Relaxed structures from a DFT study of an adlayer of cod on Al/Cu-terminated η2-CuAl(001) (axes b < c < a)

They can include metastable forms and reference structures, such as a clean host or a free molecule. Learned potentials proposed many of the starting structures, and made any amorphous part.

A slab (Al72C16Cu66H24), relaxed in rev-vdW-DF2 with the first 96 atoms held:
178
Lattice="12.7364 0 0 -3.9308 11.6078 0 0 0 32.5" pbc="T T F"
Al 2.988 1.012 6
Al 9.356 1.012 6
Cu 0.957 2.48 6.026
Cu 7.325 2.48 6.026
Al 1.677 4.881 6
Al 8.045 4.881 6
Cu -0.354 6.35 6.026
Cu 6.015 6.35 6.026
Al 0.367 8.75 6
Al 6.735 8.75 6
Cu -1.664 10.219 6.026
Cu 4.704 10.219 6.026
Al 0.236 0.08 6.053
Al 6.604 0.08 6.053
Al -1.074 3.949 6.053
Al 5.294 3.949 6.053
Al -2.385 7.819 6.053
Al 3.984 7.819 6.053
Cu 3.058 3.192 7.314
Cu 9.426 3.192 7.314
Cu 1.748 7.061 7.314
Cu 8.116 7.061 7.314
Cu 0.438 10.931 7.314
Cu 6.806 10.931 7.314
Cu 5.284 1.789 7.399
Cu 11.652 1.789 7.399
Cu 3.973 5.659 7.399
Cu 10.341 5.659 7.399
Cu 2.663 9.528 7.399
Cu 9.031 9.528 7.399
Al 0.909 2.464 8.638
Al 7.277 2.464 8.638
Al -0.401 6.334 8.638
Al 5.967 6.334 8.638
Al -1.711 10.203 8.638
Al 4.657 10.203 8.638
Al 3.487 1.181 8.86
Al 9.855 1.181 8.86
Al 2.177 5.05 8.86
Al 8.545 5.05 8.86
Al 0.866 8.919 8.86
Al 7.235 8.919 8.86
Al 4.754 3.767 9.083
Al 11.123 3.767 9.083
Al 3.444 7.636 9.083
Al 9.812 7.636 9.083
Al 2.134 11.505 9.083
Al 8.502 11.505 9.083
Cu 1.69 0.572 10.321
Cu 8.059 0.572 10.321
Cu 0.38 4.442 10.321
Cu 6.748 4.442 10.321
Cu -0.93 8.311 10.321
Cu 5.438 8.311 10.321
Cu 2.605 3.039 10.406
Cu 8.974 3.039 10.406
Cu 1.295 6.908 10.406
Cu 7.663 6.908 10.406
Cu -0.015 10.777 10.406
Cu 6.353 10.777 10.406
Al 3.986 1.35 11.72
Al 10.354 1.35 11.72
Al 0.37 2.282 11.668
Al 6.738 2.282 11.668
Cu 4.707 3.75 11.694
Cu 11.075 3.75 11.694
Al 2.676 5.219 11.72
Al 9.044 5.219 11.72
Al -0.941 6.151 11.668
Al 5.427 6.151 11.668
Cu 3.397 7.62 11.694
Cu 9.765 7.62 11.694
Al 1.366 9.088 11.72
Al 7.734 9.088 11.72
Al -2.251 10.02 11.668
Al 4.117 10.02 11.668
Cu 2.086 11.489 11.694
Cu 8.455 11.489 11.694
Cu 1.75 0.593 12.982
Cu 8.119 0.593 12.982
Cu 0.44 4.462 12.982
Cu 6.808 4.462 12.982
Cu -0.87 8.331 12.982
Cu 5.498 8.331 12.982
Cu 2.666 3.059 13.067
Cu 9.034 3.059 13.067
Cu 1.355 6.928 13.067
Cu 7.723 6.928 13.067
Cu 0.045 10.798 13.067
Cu 6.413 10.798 13.067
Al 4.659 3.734 14.305
Al 11.028 3.734 14.305
Al 3.349 7.604 14.305
Al 9.717 7.604 14.305
Al 2.039 11.473 14.305
Al 8.407 11.473 14.305
Al 0.843 2.449 14.545
Al -0.455 6.305 14.539
Al 5.891 6.308 14.52
Al -1.765 10.184 14.547
Al 7.292 2.437 14.621
Al 4.654 10.236 14.624
Al 3.428 1.167 14.743
Al 8.504 5.069 14.736
Al 0.816 8.895 14.744
Al 7.214 8.88 14.734
Al 9.824 1.172 14.75
Al 2.14 5.033 14.772
Cu 5.412 1.869 15.998
Cu 6.334 4.287 16.037
Cu 5.016 8.18 16.036
Cu 2.819 9.545 16.005
Cu 11.805 1.845 16.083
Cu 4.145 5.717 16.104
Cu 10.515 5.698 16.072
Cu 9.192 9.591 16.076
Cu 1.216 0.427 16.179
Cu 7.585 0.412 16.178
Cu -0.062 4.288 16.179
Cu -1.374 8.144 16.165
Al 10.272 3.462 17.142
Al 9.055 7.369 17.145
Al 7.622 11.22 17.124
Cu 3.375 1.133 17.235
Cu 8.373 4.994 17.226
Al 0.201 6.52 17.24
Cu 7.067 8.843 17.224
Cu 0.758 8.896 17.243
Al 1.446 11.274 17.153
Cu 9.628 1.104 17.257
Al 1.479 2.672 17.257
Cu 2.127 5.027 17.286
Al 6.347 6.456 17.28
Al -1.254 10.357 17.299
Al 7.451 2.557 17.627
Al 4.314 3.592 17.589
Al 2.999 7.511 17.598
Al 4.838 10.228 17.639
C 6.551 2.743 19.445
C 5.125 3.323 19.443
C 3.612 8.121 19.457
C 4.269 9.509 19.474
H 4.367 7.358 19.731
H 6.136 0.628 19.756
H 4.428 2.536 19.802
H 3.519 10.246 19.817
H 7.222 3.505 19.889
H 6.366 9.064 19.875
H 3.954 5.036 20.099
H 5.7 5.321 20.058
H 1.869 7.002 20.121
H 1.646 8.752 20.127
H 7.766 1.124 20.235
C 6.707 1.447 20.246
C 4.931 4.567 20.325
C 5.533 9.629 20.345
C 2.378 7.955 20.368
H 5.862 10.687 20.359
C 6.221 1.539 21.718
H 5.122 1.626 21.72
H 5.283 8.03 21.785
C 5.402 9.126 21.804
C 4.97 4.321 21.855
C 2.621 7.937 21.899
H 4.221 3.542 22.083
H 3.393 7.177 22.108
H 6.471 0.594 22.225
H 6.348 9.338 22.33
C 6.836 2.708 22.419
C 6.307 3.941 22.432
H 4.619 5.239 22.356
H 1.696 7.578 22.38
C 3.007 9.255 22.507
C 4.247 9.764 22.504
H 7.824 2.556 22.866
H 6.88 4.747 22.903
H 2.203 9.83 22.979
H 4.422 10.743 22.965

A slab (Al72C16Cu66H24), relaxed in rev-vdW-DF2 with the first 96 atoms held:
178
Lattice="12.7364 0 0 -3.9308 11.6078 0 0 0 32.5" pbc="T T F"
Al 2.988 1.012 6
Al 9.356 1.012 6
Cu 0.957 2.48 6.026
Cu 7.325 2.48 6.026
Al 1.677 4.881 6
Al 8.045 4.881 6
Cu -0.354 6.35 6.026
Cu 6.015 6.35 6.026
Al 0.367 8.75 6
Al 6.735 8.75 6
Cu -1.664 10.219 6.026
Cu 4.704 10.219 6.026
Al 0.236 0.08 6.053
Al 6.604 0.08 6.053
Al -1.074 3.949 6.053
Al 5.294 3.949 6.053
Al -2.385 7.819 6.053
Al 3.984 7.819 6.053
Cu 3.058 3.192 7.314
Cu 9.426 3.192 7.314
Cu 1.748 7.061 7.314
Cu 8.116 7.061 7.314
Cu 0.438 10.931 7.314
Cu 6.806 10.931 7.314
Cu 5.284 1.789 7.399
Cu 11.652 1.789 7.399
Cu 3.973 5.659 7.399
Cu 10.341 5.659 7.399
Cu 2.663 9.528 7.399
Cu 9.031 9.528 7.399
Al 0.909 2.464 8.638
Al 7.277 2.464 8.638
Al -0.401 6.334 8.638
Al 5.967 6.334 8.638
Al -1.711 10.203 8.638
Al 4.657 10.203 8.638
Al 3.487 1.181 8.86
Al 9.855 1.181 8.86
Al 2.177 5.05 8.86
Al 8.545 5.05 8.86
Al 0.866 8.919 8.86
Al 7.235 8.919 8.86
Al 4.754 3.767 9.083
Al 11.123 3.767 9.083
Al 3.444 7.636 9.083
Al 9.812 7.636 9.083
Al 2.134 11.505 9.083
Al 8.502 11.505 9.083
Cu 1.69 0.572 10.321
Cu 8.059 0.572 10.321
Cu 0.38 4.442 10.321
Cu 6.748 4.442 10.321
Cu -0.93 8.311 10.321
Cu 5.438 8.311 10.321
Cu 2.605 3.039 10.406
Cu 8.974 3.039 10.406
Cu 1.295 6.908 10.406
Cu 7.663 6.908 10.406
Cu -0.015 10.777 10.406
Cu 6.353 10.777 10.406
Al 3.986 1.35 11.72
Al 10.354 1.35 11.72
Al 0.37 2.282 11.668
Al 6.738 2.282 11.668
Cu 4.707 3.75 11.694
Cu 11.075 3.75 11.694
Al 2.676 5.219 11.72
Al 9.044 5.219 11.72
Al -0.941 6.151 11.668
Al 5.427 6.151 11.668
Cu 3.397 7.62 11.694
Cu 9.765 7.62 11.694
Al 1.366 9.088 11.72
Al 7.734 9.088 11.72
Al -2.251 10.02 11.668
Al 4.117 10.02 11.668
Cu 2.086 11.489 11.694
Cu 8.455 11.489 11.694
Cu 1.75 0.593 12.982
Cu 8.119 0.593 12.982
Cu 0.44 4.462 12.982
Cu 6.808 4.462 12.982
Cu -0.87 8.331 12.982
Cu 5.498 8.331 12.982
Cu 2.666 3.059 13.067
Cu 9.034 3.059 13.067
Cu 1.355 6.928 13.067
Cu 7.723 6.928 13.067
Cu 0.045 10.798 13.067
Cu 6.413 10.798 13.067
Al 4.659 3.734 14.305
Al 11.028 3.734 14.305
Al 3.349 7.604 14.305
Al 9.717 7.604 14.305
Al 2.039 11.473 14.305
Al 8.407 11.473 14.305
Al 0.843 2.452 14.547
Al 5.892 6.327 14.536
Al -1.785 10.201 14.534
Al 4.602 10.187 14.548
Al 7.295 2.454 14.623
Al -0.372 6.312 14.625
Al 3.426 1.169 14.74
Al 8.499 5.075 14.71
Al 0.833 8.946 14.727
Al 9.827 1.129 14.762
Al 2.162 4.988 14.767
Al 7.188 8.895 14.776
Cu 5.414 1.862 15.991
Cu 6.334 4.299 16.044
Cu 10.482 5.729 15.977
Cu -1.335 8.165 16.024
Cu 11.808 1.852 16.084
Cu 4.15 5.676 16.107
Cu 9.208 9.532 16.097
Cu 2.835 9.577 16.071
Cu 1.222 0.42 16.162
Cu 7.592 0.442 16.169
Cu -0.085 4.305 16.183
Cu 4.981 8.147 16.171
Al 7.746 11.241 17.147
Al 1.404 11.276 17.15
Cu 3.353 1.129 17.225
Al 10.326 3.528 17.156
Cu 8.41 5.013 17.189
Al 2.639 7.348 17.154
Cu 0.719 8.873 17.221
Cu 9.666 1.166 17.269
Al 1.43 2.656 17.276
Cu 2.037 5.002 17.268
Al 6.472 6.476 17.27
Cu 7.129 8.838 17.288
Al -1.282 10.321 17.292
Al 5.094 10.356 17.312
Al 7.464 2.599 17.625
Al 4.283 3.567 17.568
Al -0.171 6.468 17.605
Al 9.354 7.409 17.584
H -1.634 5.37 19.284
C -1.227 6.402 19.343
C 6.518 2.691 19.435
C 5.091 3.274 19.417
C -2.401 7.384 19.381
H -1.996 8.417 19.454
H 6.12 0.554 19.624
H 4.39 2.477 19.746
H 8.572 5.311 19.766
H 7.174 3.428 19.937
H 3.923 4.992 20.077
H 5.671 5.237 20.137
H 7.712 1.053 20.212
C 6.65 1.36 20.181
C 4.877 4.49 20.332
H 0.562 5.71 20.341
H 8.395 7.784 20.275
C -0.241 6.453 20.517
C 9.302 7.197 20.521
H 0.256 7.441 20.548
C 8.859 5.75 20.752
H 7.911 5.751 21.322
C 9.785 4.777 21.427
H 9.343 3.776 21.526
H 9.663 7.628 21.468
C 6.079 1.373 21.625
H 4.981 1.456 21.568
C 4.821 4.173 21.851
C 11.016 4.939 21.939
C -0.858 6.172 21.914
H 4.045 3.399 21.993
H 6.304 0.404 22.099
H -1.422 7.056 22.242
C 6.642 2.502 22.43
H -1.262 4.05 22.388
H 4.457 5.073 22.373
C 6.113 3.734 22.488
H -0.034 6.054 22.635
H 7.594 2.32 22.94
H 6.657 4.497 23.055

A slab (Al72C16Cu66H24), relaxed in rev-vdW-DF2 with the first 96 atoms held:
178
Lattice="12.7364 0 0 -3.9308 11.6078 0 0 0 32.5" pbc="T T F"
Al 2.988 1.012 6
Al 9.356 1.012 6
Cu 0.957 2.48 6.026
Cu 7.325 2.48 6.026
Al 1.677 4.881 6
Al 8.045 4.881 6
Cu -0.354 6.35 6.026
Cu 6.015 6.35 6.026
Al 0.367 8.75 6
Al 6.735 8.75 6
Cu -1.664 10.219 6.026
Cu 4.704 10.219 6.026
Al 0.236 0.08 6.053
Al 6.604 0.08 6.053
Al -1.074 3.949 6.053
Al 5.294 3.949 6.053
Al -2.385 7.819 6.053
Al 3.984 7.819 6.053
Cu 3.058 3.192 7.314
Cu 9.426 3.192 7.314
Cu 1.748 7.061 7.314
Cu 8.116 7.061 7.314
Cu 0.438 10.931 7.314
Cu 6.806 10.931 7.314
Cu 5.284 1.789 7.399
Cu 11.652 1.789 7.399
Cu 3.973 5.659 7.399
Cu 10.341 5.659 7.399
Cu 2.663 9.528 7.399
Cu 9.031 9.528 7.399
Al 0.909 2.464 8.638
Al 7.277 2.464 8.638
Al -0.401 6.334 8.638
Al 5.967 6.334 8.638
Al -1.711 10.203 8.638
Al 4.657 10.203 8.638
Al 3.487 1.181 8.86
Al 9.855 1.181 8.86
Al 2.177 5.05 8.86
Al 8.545 5.05 8.86
Al 0.866 8.919 8.86
Al 7.235 8.919 8.86
Al 4.754 3.767 9.083
Al 11.123 3.767 9.083
Al 3.444 7.636 9.083
Al 9.812 7.636 9.083
Al 2.134 11.505 9.083
Al 8.502 11.505 9.083
Cu 1.69 0.572 10.321
Cu 8.059 0.572 10.321
Cu 0.38 4.442 10.321
Cu 6.748 4.442 10.321
Cu -0.93 8.311 10.321
Cu 5.438 8.311 10.321
Cu 2.605 3.039 10.406
Cu 8.974 3.039 10.406
Cu 1.295 6.908 10.406
Cu 7.663 6.908 10.406
Cu -0.015 10.777 10.406
Cu 6.353 10.777 10.406
Al 3.986 1.35 11.72
Al 10.354 1.35 11.72
Al 0.37 2.282 11.668
Al 6.738 2.282 11.668
Cu 4.707 3.75 11.694
Cu 11.075 3.75 11.694
Al 2.676 5.219 11.72
Al 9.044 5.219 11.72
Al -0.941 6.151 11.668
Al 5.427 6.151 11.668
Cu 3.397 7.62 11.694
Cu 9.765 7.62 11.694
Al 1.366 9.088 11.72
Al 7.734 9.088 11.72
Al -2.251 10.02 11.668
Al 4.117 10.02 11.668
Cu 2.086 11.489 11.694
Cu 8.455 11.489 11.694
Cu 1.75 0.593 12.982
Cu 8.119 0.593 12.982
Cu 0.44 4.462 12.982
Cu 6.808 4.462 12.982
Cu -0.87 8.331 12.982
Cu 5.498 8.331 12.982
Cu 2.666 3.059 13.067
Cu 9.034 3.059 13.067
Cu 1.355 6.928 13.067
Cu 7.723 6.928 13.067
Cu 0.045 10.798 13.067
Cu 6.413 10.798 13.067
Al 4.659 3.734 14.305
Al 11.028 3.734 14.305
Al 3.349 7.604 14.305
Al 9.717 7.604 14.305
Al 2.039 11.473 14.305
Al 8.407 11.473 14.305
Al 0.843 2.449 14.545
Al -0.455 6.305 14.539
Al 5.891 6.307 14.521
Al -1.765 10.184 14.547
Al 7.292 2.436 14.621
Al 4.654 10.236 14.624
Al 3.428 1.167 14.741
Al 8.503 5.069 14.738
Al 0.815 8.894 14.745
Al 7.215 8.88 14.734
Al 9.823 1.172 14.75
Al 2.139 5.033 14.772
Cu 5.412 1.868 15.997
Cu 6.334 4.286 16.038
Cu 5.017 8.179 16.035
Cu 2.819 9.544 16.006
Cu 11.805 1.844 16.083
Cu 4.145 5.716 16.103
Cu 10.515 5.696 16.072
Cu 9.193 9.59 16.076
Cu 1.216 0.425 16.18
Cu 7.585 0.411 16.178
Cu -0.062 4.287 16.179
Cu -1.374 8.143 16.165
Al 10.272 3.46 17.143
Al 9.055 7.368 17.145
Al 7.622 11.218 17.123
Cu 3.375 1.131 17.232
Cu 8.373 4.991 17.228
Al 0.201 6.519 17.241
Cu 7.068 8.841 17.224
Cu 0.76 8.894 17.245
Al 1.446 11.273 17.153
Cu 9.628 1.102 17.258
Al 1.479 2.671 17.256
Cu 2.127 5.025 17.285
Al 6.347 6.454 17.28
Al -1.253 10.356 17.299
Al 7.451 2.558 17.627
Al 4.314 3.592 17.589
Al 3 7.508 17.596
Al 4.836 10.226 17.64
C 6.539 2.712 19.443
C 5.115 3.296 19.442
C 3.63 8.104 19.454
C 4.278 9.496 19.475
H 6.119 0.588 19.688
H 4.393 7.343 19.711
H 4.414 2.502 19.778
H 3.525 10.226 19.825
H 7.209 3.459 19.912
H 6.382 9.069 19.857
H 3.945 5 20.126
H 5.693 5.273 20.119
H 1.902 6.966 20.125
H 7.74 1.071 20.209
C 6.681 1.394 20.211
H 1.668 8.713 20.154
C 5.548 9.622 20.338
C 4.915 4.518 20.353
C 2.408 7.919 20.378
H 5.866 10.682 20.357
C 6.168 1.441 21.675
H 5.07 1.532 21.66
H 5.327 8.008 21.768
C 5.435 9.105 21.794
C 4.927 4.227 21.877
C 2.668 7.885 21.905
H 4.169 3.446 22.068
H 3.452 7.131 22.096
H 6.408 0.48 22.156
H 6.383 9.323 22.313
C 6.775 2.586 22.423
H 4.573 5.132 22.399
H 1.753 7.509 22.392
C 6.252 3.82 22.465
C 3.046 9.2 22.523
C 4.279 9.725 22.511
H 7.754 2.414 22.884
H 6.82 4.608 22.97
H 2.24 9.761 23.009
H 4.448 10.701 22.979

A slab (Al72C16Cu66H24), relaxed in rev-vdW-DF2 with the first 96 atoms held:
178
Lattice="12.7364 0 0 -3.9308 11.6078 0 0 0 32.5" pbc="T T F"
Al 2.988 1.012 6
Al 9.356 1.012 6
Cu 0.957 2.48 6.026
Cu 7.325 2.48 6.026
Al 1.677 4.881 6
Al 8.045 4.881 6
Cu -0.354 6.35 6.026
Cu 6.015 6.35 6.026
Al 0.367 8.75 6
Al 6.735 8.75 6
Cu -1.664 10.219 6.026
Cu 4.704 10.219 6.026
Al 0.236 0.08 6.053
Al 6.604 0.08 6.053
Al -1.074 3.949 6.053
Al 5.294 3.949 6.053
Al -2.385 7.819 6.053
Al 3.984 7.819 6.053
Cu 3.058 3.192 7.314
Cu 9.426 3.192 7.314
Cu 1.748 7.061 7.314
Cu 8.116 7.061 7.314
Cu 0.438 10.931 7.314
Cu 6.806 10.931 7.314
Cu 5.284 1.789 7.399
Cu 11.652 1.789 7.399
Cu 3.973 5.659 7.399
Cu 10.341 5.659 7.399
Cu 2.663 9.528 7.399
Cu 9.031 9.528 7.399
Al 0.909 2.464 8.638
Al 7.277 2.464 8.638
Al -0.401 6.334 8.638
Al 5.967 6.334 8.638
Al -1.711 10.203 8.638
Al 4.657 10.203 8.638
Al 3.487 1.181 8.86
Al 9.855 1.181 8.86
Al 2.177 5.05 8.86
Al 8.545 5.05 8.86
Al 0.866 8.919 8.86
Al 7.235 8.919 8.86
Al 4.754 3.767 9.083
Al 11.123 3.767 9.083
Al 3.444 7.636 9.083
Al 9.812 7.636 9.083
Al 2.134 11.505 9.083
Al 8.502 11.505 9.083
Cu 1.69 0.572 10.321
Cu 8.059 0.572 10.321
Cu 0.38 4.442 10.321
Cu 6.748 4.442 10.321
Cu -0.93 8.311 10.321
Cu 5.438 8.311 10.321
Cu 2.605 3.039 10.406
Cu 8.974 3.039 10.406
Cu 1.295 6.908 10.406
Cu 7.663 6.908 10.406
Cu -0.015 10.777 10.406
Cu 6.353 10.777 10.406
Al 3.986 1.35 11.72
Al 10.354 1.35 11.72
Al 0.37 2.282 11.668
Al 6.738 2.282 11.668
Cu 4.707 3.75 11.694
Cu 11.075 3.75 11.694
Al 2.676 5.219 11.72
Al 9.044 5.219 11.72
Al -0.941 6.151 11.668
Al 5.427 6.151 11.668
Cu 3.397 7.62 11.694
Cu 9.765 7.62 11.694
Al 1.366 9.088 11.72
Al 7.734 9.088 11.72
Al -2.251 10.02 11.668
Al 4.117 10.02 11.668
Cu 2.086 11.489 11.694
Cu 8.455 11.489 11.694
Cu 1.75 0.593 12.982
Cu 8.119 0.593 12.982
Cu 0.44 4.462 12.982
Cu 6.808 4.462 12.982
Cu -0.87 8.331 12.982
Cu 5.498 8.331 12.982
Cu 2.666 3.059 13.067
Cu 9.034 3.059 13.067
Cu 1.355 6.928 13.067
Cu 7.723 6.928 13.067
Cu 0.045 10.798 13.067
Cu 6.413 10.798 13.067
Al 4.659 3.734 14.305
Al 11.028 3.734 14.305
Al 3.349 7.604 14.305
Al 9.717 7.604 14.305
Al 2.039 11.473 14.305
Al 8.407 11.473 14.305
Al 7.201 2.46 14.533
Al -0.478 6.327 14.53
Al -1.775 10.192 14.549
Al 0.934 2.442 14.624
Al 5.915 6.318 14.55
Al 4.676 10.188 14.623
Al 9.817 1.207 14.706
Al 2.143 5.074 14.723
Al 0.803 8.903 14.744
Al 3.469 1.122 14.765
Al 8.5 5.021 14.778
Al 7.208 8.866 14.762
Cu 7.649 0.433 16.02
Cu 11.797 1.86 15.995
Cu -0.028 4.295 16.032
Cu 2.79 9.603 15.984
Cu 5.461 1.801 16.098
Cu 4.147 5.709 16.072
Cu 10.519 5.663 16.1
Cu 9.188 9.588 16.083
Cu 1.225 0.428 16.189
Cu 6.291 4.275 16.176
Cu -1.396 8.161 16.157
Cu 4.97 8.18 16.174
Al 3.953 3.476 17.149
Al 2.703 7.407 17.142
Al 9.058 7.372 17.147
Cu 9.725 1.134 17.182
Cu 2.028 5.003 17.209
Cu 0.732 8.87 17.24
Al 7.716 11.265 17.163
Cu 3.346 1.136 17.265
Al 7.79 2.606 17.269
Cu 8.439 4.97 17.288
Al 0.021 6.455 17.288
Al 6.404 6.487 17.317
Cu 7.048 8.904 17.271
Al -1.182 10.392 17.28
Al 1.117 2.576 17.601
Al 10.677 3.541 17.593
Al 4.86 10.342 17.613
Al 1.643 11.29 17.573
H 7.019 0.75 19.306
C 2.659 11.334 19.337
C 0.241 2.809 19.424
C 11.546 3.381 19.437
H 3.394 9.3 19.38
C 3.814 10.33 19.374
H 0.915 3.601 19.808
H -0.148 0.714 19.883
H 9.608 0.694 19.872
H 10.869 2.617 19.871
H -0.605 5.418 19.902
H 10.393 5.126 20.047
H 1.503 1.24 20.235
H 4.801 0.435 20.319
C 0.445 1.561 20.288
C -1.353 4.675 20.251
H 5.704 9.823 20.315
H 1.144 10.307 20.516
C 4.817 10.444 20.548
C 1.659 11.286 20.5
C 9.248 0.255 20.831
H 10.161 0.188 21.454
C 8.336 1.263 21.477
H 4.405 10.004 21.471
H 8.802 2.252 21.582
C 0.05 1.753 21.779
H 11.69 1.836 21.842
C -1.23 4.526 21.79
C 2.257 11.547 21.91
C 7.087 1.145 21.956
H 10.784 3.751 22.105
H -1.57 5.468 22.249
H 2.787 10.647 22.249
H 0.338 0.849 22.34
C 0.142 4.198 22.318
H 6.646 2.05 22.387
C 0.688 2.974 22.362
H 5.354 0.083 22.615
H 0.728 5.041 22.698
H 1.701 2.864 22.765

A slab (Al72C24Cu66H36), relaxed in rev-vdW-DF2 with the first 96 atoms held:
198
Lattice="12.7364 0 0 -3.9308 11.6078 0 0 0 32.5" pbc="T T F"
Al 2.988 1.012 6
Al 9.356 1.012 6
Cu 0.957 2.48 6.026
Cu 7.325 2.48 6.026
Al 1.677 4.881 6
Al 8.045 4.881 6
Cu -0.354 6.35 6.026
Cu 6.015 6.35 6.026
Al 0.367 8.75 6
Al 6.735 8.75 6
Cu -1.664 10.219 6.026
Cu 4.704 10.219 6.026
Al 0.236 0.08 6.053
Al 6.604 0.08 6.053
Al -1.074 3.949 6.053
Al 5.294 3.949 6.053
Al -2.385 7.819 6.053
Al 3.984 7.819 6.053
Cu 3.058 3.192 7.314
Cu 9.426 3.192 7.314
Cu 1.748 7.061 7.314
Cu 8.116 7.061 7.314
Cu 0.438 10.931 7.314
Cu 6.806 10.931 7.314
Cu 5.284 1.789 7.399
Cu 11.652 1.789 7.399
Cu 3.973 5.659 7.399
Cu 10.341 5.659 7.399
Cu 2.663 9.528 7.399
Cu 9.031 9.528 7.399
Al 0.909 2.464 8.638
Al 7.277 2.464 8.638
Al -0.401 6.334 8.638
Al 5.967 6.334 8.638
Al -1.711 10.203 8.638
Al 4.657 10.203 8.638
Al 3.487 1.181 8.86
Al 9.855 1.181 8.86
Al 2.177 5.05 8.86
Al 8.545 5.05 8.86
Al 0.866 8.919 8.86
Al 7.235 8.919 8.86
Al 4.754 3.767 9.083
Al 11.123 3.767 9.083
Al 3.444 7.636 9.083
Al 9.812 7.636 9.083
Al 2.134 11.505 9.083
Al 8.502 11.505 9.083
Cu 1.69 0.572 10.321
Cu 8.059 0.572 10.321
Cu 0.38 4.442 10.321
Cu 6.748 4.442 10.321
Cu -0.93 8.311 10.321
Cu 5.438 8.311 10.321
Cu 2.605 3.039 10.406
Cu 8.974 3.039 10.406
Cu 1.295 6.908 10.406
Cu 7.663 6.908 10.406
Cu -0.015 10.777 10.406
Cu 6.353 10.777 10.406
Al 3.986 1.35 11.72
Al 10.354 1.35 11.72
Al 0.37 2.282 11.668
Al 6.738 2.282 11.668
Cu 4.707 3.75 11.694
Cu 11.075 3.75 11.694
Al 2.676 5.219 11.72
Al 9.044 5.219 11.72
Al -0.941 6.151 11.668
Al 5.427 6.151 11.668
Cu 3.397 7.62 11.694
Cu 9.765 7.62 11.694
Al 1.366 9.088 11.72
Al 7.734 9.088 11.72
Al -2.251 10.02 11.668
Al 4.117 10.02 11.668
Cu 2.086 11.489 11.694
Cu 8.455 11.489 11.694
Cu 1.75 0.593 12.982
Cu 8.119 0.593 12.982
Cu 0.44 4.462 12.982
Cu 6.808 4.462 12.982
Cu -0.87 8.331 12.982
Cu 5.498 8.331 12.982
Cu 2.666 3.059 13.067
Cu 9.034 3.059 13.067
Cu 1.355 6.928 13.067
Cu 7.723 6.928 13.067
Cu 0.045 10.798 13.067
Cu 6.413 10.798 13.067
Al 4.659 3.734 14.305
Al 11.028 3.734 14.305
Al 3.349 7.604 14.305
Al 9.717 7.604 14.305
Al 2.039 11.473 14.305
Al 8.407 11.473 14.305
Al 0.834 2.454 14.546
Al 5.886 6.306 14.513
Al -1.778 10.2 14.538
Al 7.292 2.441 14.625
Al 4.657 10.237 14.614
Al 3.422 1.17 14.742
Al 9.826 1.175 14.746
Al 8.493 5.074 14.712
Al -0.345 6.313 14.658
Al 0.832 8.942 14.715
Al 7.234 8.883 14.726
Al 2.17 4.989 14.764
Cu 5.412 1.852 15.99
Cu 6.327 4.291 16.034
Cu 10.475 5.721 15.976
Cu -1.333 8.152 16.044
Cu 5.052 8.186 16.011
Cu 2.842 9.538 16.009
Cu 11.805 1.849 16.083
Cu 4.143 5.726 16.117
Cu 9.226 9.547 16.096
Cu 1.216 0.429 16.187
Cu 7.584 0.414 16.178
Cu -0.091 4.309 16.204
Al 10.295 3.502 17.15
Al 1.423 11.214 17.133
Al 7.644 11.204 17.108
Cu 3.369 1.113 17.226
Cu 9.639 1.127 17.246
Al 1.523 2.754 17.223
Cu 8.386 5.008 17.186
Cu 1.998 5.225 17.244
Al 6.418 6.478 17.24
Cu 0.802 8.739 17.192
Cu 7.15 8.802 17.209
Al -1.223 10.298 17.278
Al 4.279 3.607 17.547
Al 7.442 2.576 17.626
Al 9.33 7.407 17.571
Al 3.059 7.537 17.642
Al 4.896 10.244 17.59
Al -0.219 6.459 17.686
H -1.784 5.293 19.231
C 6.468 2.67 19.426
C 5.035 3.233 19.404
C -1.359 6.31 19.376
C 10.224 7.316 19.407
C 3.859 8.117 19.449
H 6.106 0.522 19.542
H -2.091 8.338 19.531
C 4.426 9.539 19.453
H 8.341 5.313 19.628
H 4.68 7.389 19.613
H 4.339 2.408 19.668
H 6.569 9.269 19.754
H 3.639 10.227 19.812
H 7.109 3.403 19.949
C 6.608 1.32 20.138
H 3.802 4.881 20.112
H 7.676 1.03 20.18
H 5.539 5.178 20.224
H 2.284 6.849 20.215
H 8.271 7.744 20.256
H 1.912 8.571 20.278
C 5.714 9.76 20.268
H 5.955 10.842 20.269
C 4.766 4.398 20.369
H 0.363 5.539 20.428
C 2.724 7.836 20.45
C 9.146 7.111 20.501
C 8.636 5.675 20.645
C -0.452 6.267 20.61
H 0.034 7.248 20.747
H 7.677 5.689 21.201
H 9.012 3.623 21.262
C 9.495 4.609 21.265
H 4.911 1.332 21.492
H 9.491 7.483 21.48
C 6.009 1.267 21.568
H 5.685 8.143 21.709
C 5.708 9.246 21.728
C 10.707 4.678 21.836
C 4.687 4.013 21.87
C -1.14 5.884 21.949
H 6.247 0.284 22.003
H 3.936 3.208 21.962
C 3.068 7.814 21.96
H 3.924 7.132 22.102
H 11.118 3.74 22.224
H 6.66 9.539 22.201
H -1.698 6.749 22.329
C 6.538 2.375 22.422
H 4.281 4.876 22.423
C 5.982 3.592 22.513
H 2.215 7.355 22.489
C 4.542 9.779 22.497
C 3.359 9.156 22.567
H -0.349 5.685 22.691
H 7.49 2.195 22.935
H 4.654 10.768 22.956
H 6.499 4.352 23.109
H 2.532 9.647 23.092
